## bond scission of adsorbed SiHCl$_{2}$ that gives SiCl$_{2}$* and H* on tungsten (110)
rev-vdW-DF2 results
remark: further bonds break past the saddle
transition-state Si–H bond length for the bond being broken: 2.18 Å
ν$_{imag}$ of the transition state (magnitude, slab frozen): 622 1/cm
net charge on the adsorbate at the saddle point (Bader partitioning): -0.67 e
zero-point energy contribution to the forward activation barrier: -0.08 eV

## wurtzite GaN [P63mc], vacancy of Ga next to interstitial F, charge -1, spin 1/2, about C1 symmetry, nucleus: Ga with 4 N at 1.93 to 1.95 Å, 1.93 Å from the atom with the most spin
r2SCAN on HSE06 geometries results
remark: the isotropic part lacks core polarization; in a test radical the isotropic part was over 25% off the all-electron value
A$_{iso}$(⁶⁹Ga): -96.4 MHz
⁶⁹Ga anisotropic hyperfine parameter b (A∥ = a + 2b): 3.14 MHz

## gas-phase reaction BBr3 + H2S → BBr2(SH) + HBr
r2SCAN-D4//PBE0-D3(BJ) results
remark: not checked against measurements; the barrier from the reactants' complex may be much higher
enthalpy of activation at 298 K (one step, relative to separated reactants): 49.7 kJ/mol

## gas-phase reaction BH2I → BHI + H
rev-vdW-DF2//PBE0-D3(BJ) results
remark: not checked against measurements
heat of reaction, ΔH, at 298 K: 425.2 kJ/mol

## monoclinic hafnium(IV) oxide [P2$_{1}$/c], C$_{O}$, charge -1, spin 1/2, on the O site with 4 Hf at a mean 2.20 Å, about C1 symmetry, nucleus: O with 4 Hf at 2.12 to 2.29 Å, 2.68 Å from the atom with the most spin
HSE06 results
remark: this charge is never the stable one
oxygen-17 hyperfine interaction tensor eigenvalue closest to zero: -12.7 MHz
intermediate-magnitude principal value of the ¹⁷O hyperfine tensor: -12.9 MHz
¹⁷O A-tensor eigenvalue of largest magnitude: -28.7 MHz
core contribution to the ¹⁷O Fermi contact term: 4.01 MHz

## H-adatom-decorated Ta_Mo in isolated 1L 2H-MoTe$_{2}$
r2SCAN+rVV10 results
remark: the same atoms are lower as another defect; not checked against measurements
association energy (isolated defects minus complex) for neutral pair from neutral constituents: 1.11 eV

## reaction 3/2 NiSi2(s) + NiCl2(g) → 5/2 NiSi(s) + 1/2 SiCl4(g)
optB88-vdW//rev-vdW-DF2 results
remark: this method missed its lab check, putting depositions too far uphill
reaction energy from total electronic energies: -3.81 eV
ΔG at 200 °C with each gas at 1 bar: -3.26 eV
ΔG at 300 °C with each gas at 1 bar: -3.15 eV
ΔG at 400 °C with each gas at 1 bar: -3.04 eV

## gaseous SnHEt2⁺, singlet, cation of: diethylhydridotin
ωB97X-D3(BJ) results
centre-to-ligand Sn–H distance: 1.699 Å
centre-to-ligand Sn–C distance: 2.109 Å
angle between two Sn–C bonds: 124 deg
narrowest C–Sn–H angle: 118 deg
largest C–Sn–H bond angle: 119 deg

## interstitial O atom at the (113) twin interface of TiSi$_{2}$ (C54), 0.72 nm² of boundary area per solute atom, cell axes in order of increasing length a, b, c
r2SCAN results
remark: not checked against measurements
E$_{seg}$ at the most stable site, relative to a bulk TiSi$_{2}$ interstitial site (negative = bound): -2.10 eV

## reaction CH$_{3}$C* + O* → CH$_{2}$C* + OH* on the Cu(111) surface
harmonic transition-state theory on optB88-vdW//rev-vdW-DF2 results
remark: the same calculation in rev-vdW-DF2 missed its lab check on barriers
log10 of the forward rate constant in s⁻¹ at 200 °C, per site at unit coverages: 4.6
log10 of the forward rate constant in s⁻¹ at 300 °C, per site at unit coverages: 6.0
log10 of the forward rate constant in s⁻¹ at 400 °C, per site at unit coverages: 6.9
300 °C reverse rate constant per site at unit coverages, log10(k/s⁻¹): 3.1

## 4H-carborundum, O$_{C}$-B$_{C}$ pair, 4H polytype, charge +1, on the C site with 4 Si at 1.89 Å and the C site with 4 Si at 1.88 to 1.90 Å, atom: O with 4 Si at 1.89 to 2.33 Å, part of the defect
r2SCAN results
ground-state q$_{Bader}$(O): -1.66 e

## one Re atom on free-standing monolayer 1H-MoS2 with a 21.8° tilt boundary of pentagons and heptagons, with Mo-Mo bonds
HSE06+rVV10 on r2SCAN+rVV10 geometries results
remark: the same calculation in r2SCAN+rVV10 missed its lab check; a second code binds it more weakly
depth of the deepest binding site below the free-atom energy (positive if bound): 6.25 eV

## NH3 adsorbed on AlN(0001), with three F for every four top Al atoms, coverage 1.00 per nm², intact
r2SCAN+rVV10 results
remark: the slab has an unscreened polarization field; a bond of the surface opens
net atoms-in-molecules (Bader) charge on the adsorbate: 0.05 e
adsorption-induced vacuum level shift: 0.33 eV

## alpha-aluminum(III) oxide [R$\bar{3}$c], Si$_{Al}$-C$_{O}$ pair, charge -1, C1 symmetry, local vibrational mode: the 2nd highest of 2
HSE06 at r2SCAN's lattice results
remark: its lab check passed, but had no case like this
harmonic frequency: 958 1/cm

## gas-phase dissociative electron attachment e⁻ + Ir(C5Me5)(C2H4)2 → Ir(C2H4)2⁻ + C5Me5
PBE0-D3(BJ)//ωB97X-D3(BJ) results
remark: not checked against measurements
thermochemical threshold E$_{th}$(0 K): 3.04 eV

## wz-AlN with B on 25% of all cation sites, ordered into alternate cation layers along c, unstrained Al$_{36}$B$_{12}$N$_{48}$ supercell
LDA results
remark: not checked against measurements
lattice parameter a: 2.989 Å
lattice constant c: 4.737 Å

## gaseous BMe2(OH), name: hydroxydimethylborane
ωB97M-V//ωB97X-D3(BJ) results
carbon 2p content of the orbital vacated by vertical electron removal: 56 %
oxygen 2p content of the orbital vacated by vertical electron removal: 15 %
boron 2p content of the orbital vacated by vertical electron removal: 12 %
hydrogen 1s content of the orbital vacated by vertical electron removal: 9 %
r$_{rms}$ of the orbital vacated on vertical ionisation: 1.7 Å

## Zr(NEtMe)4 adsorbed on bare monoclinic ZrO2(-111), coverage 0.75 per nm², intact
ωB97M-V//r2SCAN+rVV10 results
remark: not checked against measurements
adsorption energy E$_{ads}$ (negative = exothermic): -4.01 eV

## gallium monoarsenide, Si$_{Ga}$-Si$_{As}$ pair, charge 0, C3v symmetry, local vibrational mode: the highest of 4, shared by the defect's Si and Si
r2SCAN results
vibrational isotope shift Δν in the harmonic approximation with both Si atoms of the complex changed from ²⁸Si to ³⁰Si: -15.0 1/cm

## atomic hydrogen adsorbate layer on the Sc/Si-terminated ScSi(010) slab (bulk cell with c < a < b), A = 1.16 nm²
optB88-vdW//rev-vdW-DF2 results
remark: not checked against measurements; the surface itself rearranges; the program warned about an electronic state
mean energy of formation per adsorbate from H$_{2}$(g) at 23.2 per nm²: 0.08 eV

## amorphous HfO$_{2}$ film between (111)-oriented platinum electrodes, O atom (bonded to 3 Hf at 2.09 to 2.19 Å and 1 Pt at 2.14 Å; 1.9 Å into the amorphous HfO2 from the electrode's outer plane) in a stack
LAK ΔSCF on r2SCAN geometries results
remark: atoms' shifts narrowly missed their lab check; one small model of the interface; the stack has a lower, rebuilt form; the oxide's binding energies are probably too high
O 1s BE (vs. E$_{F}$, calibrated to one measured line): 529.61 eV

## gas-phase reaction Al(CH3CH(CH2)CH3)2(hfac) → AlH(CH3CH(CH2)CH3)(hfac) + CH3C(CH2)CH3, hfac: hexafluoroacetylacetonate
r2SCAN+rVV10//PBE0-D3(BJ) results
remark: not checked against measurements
heat of reaction, ΔH, at 298 K: 109.7 kJ/mol

## amorphous Si$_{2}$N$_{2}$O substrate exposing 1.7 NH$_{2}$, 3.4 OH and 3.4 NH sites per square nanometer, reaction N-H* + Si3H8 → N-SiH(SiH3)2* + H2, supercell area of 1.18 nm²
rev-vdW-DF2//r2SCAN+rVV10 results
remark: not checked against measurements; its edge-sharing tetrahedra may be unusually reactive; one patch of a glass that a learned potential made; the slab has a lower form
reaction energy from the separated reactants to the adsorbed products: -0.63 eV
net reaction energy with reactants and products at infinite separation: -0.60 eV
desorption energy of the gaseous by-product: 0.03 eV

## non-crystalline InGaZnO$_{4}$ formed by cooling at 270 kelvin per picosecond, O atom (bonded to 2 In and 1 Zn; 2.46 Å from the defect) at an O vacancy holding one H (charge -1; as H on metal; the missing O was bonded to 2 In and 2 Ga; nearest metals Ga at 2.1 Å, In at 2.4 Å, Ga at 2.4 Å, In at 2.8 Å and In at 3.2 Å)
r2SCAN results
remark: not checked against measurements; a learned potential made the glass; it may ionize in a larger cell; metals trap two of the electrons, and in HSE06 such forms are almost never as stable as charge +1; includes a lasting rearrangement of the glass; without the cell's charged background, about 0.2 eV higher per unit of positive charge; with the core hole its sign may differ
initial-state contribution to the O 1s binding energy shift from the average over O atoms in the defect-free film: -0.21 eV
initial-state O 1s core-level binding energy shift relative to the same atom in the defect-free structure: 0.10 eV

## bare (101)-oriented anatase TiO$_{2}$ substrate, ordered monolayer of the amine C4H11N (R-NH2 → RNH2*, R = butyl), surface density 5.17 molecules per nm², 2 in each cell
optB88-vdW on rev-vdW-DF2 geometries results
remark: not checked against measurements
reaction energy per molecule relative to the uncoated surface and gas-phase molecules (negative = favorable): -1.58 eV

## B-ditantalum pentoxide [C2/c], As$_{i}$
DD-RSH-CAM results
remark: this charge state isn't settled
minimum As–O interatomic distance in charge state +5: 1.78 Å
minimum As–O interatomic distance in charge state +3: 1.79 Å
minimum As–O interatomic distance in charge state -1: 2.00 Å
minimum As–O interatomic distance in charge state -2: 2.00 Å

## the gas-phase dissociative electron attachment e⁻ + ZrF(NMe2) → Zr(NMe2)⁻ + F
PBE0-D3(BJ)//ωB97X-D3(BJ) results
remark: not checked against measurements; a ground state's spin is unsure
thermochemical threshold E$_{th}$(0 K): 6.19 eV

## wurtzite-type AlN with zinc substituted on 16.7% and titanium on 16.7% of the cation sites, (0001) film, in-plane biaxial strain +2%, a single quasi-random Al$_{32}$Zn$_{8}$Ti$_{8}$N$_{48}$ configuration
r2SCAN results
remark: not checked against measurements
stiffened longitudinal acoustic velocity along c: 8.62 km/s

## additional H atom in a-Ta$_{36}$Si$_{14}$N$_{50}$, in one cell, at the most stable site, with nearby atoms Ta 1.85, Ta 1.86, N 2.39 Å away, without zero-point energy
RPBE on rescaled r2SCAN geometries results
remark: not checked against measurements; a learned potential made the glass
solution energy per atom at the energetically most favourable site, relative to H$_{2}$(g): -0.57 eV

## the aqueous conversion of [Zn(C4H4O4)(H2O)5] (octahedral, singlet, ligand bound by 1 carboxyl O) to [Zn(C4H4O4)(H2O)4] (octahedral, singlet, ligand bound by 2 carboxyl O), balanced by liquid water; ligand, in any protonation state: succinate
ωB97M-V/SMD//B3LYP-D4 with no outer waters results
remark: not checked against measurements
standard free energy change ΔG° at 25 °C: -3.5 kJ/mol

## the gas-phase dissociative ionization e⁻ + MgBr → Mg⁺ + Br + 2 e⁻
B2GP-PLYP-D3(BJ)//ωB97X-D3(BJ) results
remark: not checked against measurements
thermochemical threshold E$_{th}$(0 K): 10.21 eV

## SiH2(NHtBu)2 adsorbed on TiN(111), with a full layer of NH in the places of the next N, non-dissociative adsorption, θ = 0.68 nm⁻²
rev-vdW-DF2 results
remark: not checked against measurements; an idealized termination
adsorption energy E$_{ads}$ (negative = exothermic): -0.75 eV